DFT results

* PdAl₄Si [#141], neutral missing Al atom, 48-atom cell, from the pure elements: PET-OMAD-S (machine-learned potential) E_form 1.21 eV
* Pd₃Au₅ [#65]: EAM (force field) compression modulus 175 GPa
* Sr₃Si₅ [#157], Ge on the Si site (8-fold site), 1 in 15: r2SCAN density of states N(E) averaged over approximately EF ± 0.4 eV 0.290 states/eV per atom
* RbKMgH₄(100) [#107], 10.1 Å film: PBEsol+D3(BJ) conduction band minimum below the vacuum level 1.00 eV